Simulation summary

| crystal | system | theory | remark | result |
|---|---|---|---|---|
| amorphous SiO2 with 4.1 OH per nm² | band of the symmetric C-H stretch of CH2 bonded to C and N (mixed with the symmetric C-H stretch of CH3 bonded to N; 2 modes per cell) at the reacting site before the step O-H* + O-Hf(NEtMe)3* → (O)2Hf(NEtMe)2* + HNEtMe (earlier: Hf(NEtMe)4 binds at O-H and loses NEtMe as HNEtMe), 1.5 nm² cell | PBEsol | such values missed their lab check in r2SCAN+rVV10; one small patch, and a learned potential made the glass | harmonic wavenumber (intensity-weighted mean) 2866 cm-1 |
| otherwise H-covered Si(001)-2×1 | band of the bend of CH bonded to C and Si (the 3rd highest in wavenumber of 3 such; one mode per cell) at the reacting site after the step C2H2(g) → C2H2* (at the two atoms of one dimer (bare Si and bare Si)), 2.4 nm² cell | r2SCAN+rVV10 | the product may have lower forms | harmonic wavenumber 704 cm-1; harmonic wavenumber with D in place of H 554 cm-1 |